Calculated properties

HISS gives Hf5MoIr4 in P4/mmm, no. 123 a density of states within about 0.2 eV of the Fermi level of 0.436 states/eV per atom.
GAM predicts that HfRuRhIn in P-43m, no. 215 (-1.5% biaxial strain parallel to (111)) has a volume of 16.6 Å³/atom.
TASK gives Sn5S6Te4 in P3m1 a density of states within about 0.4 eV of the Fermi level of 0.180 states/eV per atom.
r2SCAN meta-GGA gives LaAu2ScO4 in C2/m an electron effective mass of 0.43 m_e.